Simulation summary

Within HSE, an N DB with three Ga back bonds near the HfO₂/(0001) GaN interface (1.2 Å into the GaN from interface 2, the N face, (000-1), of GaN against HfO2, total charge +1, reaction: among the atoms of N-H + H on an anion, a step that breaks N-H and O-H and forms N-H and O-H) (remark: one path at one site in one model; not checked against measurements) is found to have a reactant-state energy relative to the separated neutral dangling bond, H₂ gas molecule and hole at the top of the GaN valence band of -4.08 eV and a final-state energy EFS measured from the separated neutral dangling bond, gas-phase H₂ and hole at the top of the GaN valence band of -4.08 eV.

an extra Ir atom in amorphous GeO2 (charge +1, mean over cells) was studied in PBEsol on r2SCAN geometries (remark: not checked against measurements; a learned potential made the glass; a lower path may be missing; a saddle is unconfirmed), where its Em (10 Å, from lowest-energy site) equals 2.32 eV.

oxygen vacancy near the a-HfO₂/a-In₂O₃ interface (at a depth of 4.1 Å in amorphous HfO₂ from interface 1, 4-fold coordinated by Hf) was studied in HSE (remark: one site in one model; one charge is only metastable; the defect moves or rebonds away from this site; a lower structure may be missing; this method missed its lab check; includes rebonding), where its mass-weighted atomic displacement on charge capture or emission, ΔQ (+2/0) equals 25.3 amu^½ Å.

A complex of an O vacancy defect and a Zr dopant on a La site in hexagonal La₂O₃ (charge 0, spin 1/2, on the O site with 4 La at a mean 2.39 Å, about Cs symmetry, nucleus: La with 7 O at 2.36 to 2.69 Å, 3.99 Å from the atom with the most spin, mean of 2 alike) was studied in PBEsol on HSE06 geometries (remark: hardly checked against measurements for such a metal; this charge is never the stable one; the orbital term is left out, and may be large; the isotropic part lacks core polarization), where its ¹³⁹La isotropic hyperfine coupling constant equals 7.75 MHz and its lanthanum-139 axial hyperfine parameter b (with A∥ = a + 2b) equals 0.49 MHz.